{"compound": "the transition state of the gas-phase ligand exchange GeH4 + TiCl4 → GeH3Cl + TiHCl3", "system": "singlet path", "method": "ωB97X-D3(BJ)", "imaginary frequency magnitude [cm-1]": 262, "d(Ge–Ti) of the additional bond between the reactants [Å]": 2.99, "order of the additional germanium-titanium bond between the two reacting species from Mayer analysis": 0.26, "sum of Hirshfeld charges on the atoms of the first reactant [e]": 0.16}
{"compound": "alpha-aluminum oxide", "system": "Co interstitial, charge +2, spin 3/2, about Ci symmetry, nucleus: Al with 6 O at 1.83 to 2.01 Å, 3.69 Å from the atom with the most spin, mean of 2 alike", "method": "PBEsol on HSE06 geometries", "integrated spin magnetization in the atom's Voronoi volume [electrons]": 0.003}